| Compound | Symmetry | Case | Method | Substitution energy [eV] |
|---|---|---|---|---|
| orthorhombic zinc gallium oxide | Imma | Mg_Zn, sublattice concentration 1/4 | PET-MAD-S 1.6 (machine-learned potential) | -3.0 |